A vacancy of As next to interstitial H in zinc-blende AlAs (space group F-43m) (charge 0, C2v symmetry, local vibrational mode: the 6th highest of 7, mostly of atoms other than the defect's H, in a phonon gap) was studied in DFT (r2SCAN) (remark: the cell may be too small; may depend on the cell's size and k-points), where its fractional contribution to the kinetic energy of the mode from one aluminum atom located 1.84 Å from the defect hydrogen equals 0.20, its fractional contribution to the kinetic energy of the mode from one aluminum atom located 1.83 Å from the defect hydrogen equals 0.19, its squared amplitude of the normalized mass-weighted eigenvector on a nearby Al atom (larger value of 2 such atoms) equals 0.14 and its modal KE fraction (nearby Al, lower value of 2) equals 0.13. Within PBEsol on r²SCAN geometries, an P atom inserted into amorphous Ni$_{50}$Zr$_{50}$ (atom relaxed after insertion at the largest voids, unweighted mean over sites) (remark: the same calculation in r2SCAN missed its lab check; a learned potential made the glass; single hops understate the barrier to diffusion) is found to have a lowest single-hop migration barrier of 0.91 eV. A C atom (in C11H24N3Zr; bonded to 3 H and N; one of 6 alike) of reacted ZrCp(NMe2)3 (turned into C11H24N3Zr (with H from the slab, on O)) on α-cristobalite SiO2(101) with 4.9 single silanols per nm² (coverage 0.61 per nm²) was studied in PBEsol ΔSCF on r²SCAN+rVV10 geometries (remark: not checked against measurements; other products may be lower), where its C 1s core-level shift relative to C bonded to 3 H and N in gas-phase ZrCp(NMe2)3 equals 0.21 eV. Within rev-vdW-DF2, the CH–ScSi(010) adsorption system (scandium/silicon surface termination, Miller indices in the c < a < b setting) is found to have a minimum bond length from adsorbed-species carbon to surface silicon of 1.85 angstrom, a minimum bond length from adsorbed-species carbon to surface scandium of 2.32 angstrom and a length of the C–H bond in the adsorbed state of 1.11 angstrom.